First-principles data

| Compound | Space group | Method | Result |
|---|---|---|---|
| Ir$_3$Si$_4$W | No. 11 | r2SCAN | E$_f$ -0.58 eV per atom |
| AlO$_5$W | No. 147 | r2SCAN+rVV10 | site magnetic moment (max.) 0.56 Bohr magnetons; saturation magnetization 0.00 T; magnetic energy difference ΔE = E$_{other}$ − E$_{FM}$ (lowest-energy other order) -52 meV per magnetic atom |
| Mn2PtAl | I-4m2 | r2SCAN | crystal density 9.61 g/cm^3; formation energy with respect to competing phases 4 meV atom⁻¹; cohesive energy per atom 4.56 eV per atom; density of states at the Fermi energy 0.44 per eV per atom |
| Ca$_9$Nb$_7$O$_{24}$ | No. 2 | r2SCAN | E$_f$ -3.12 eV per atom |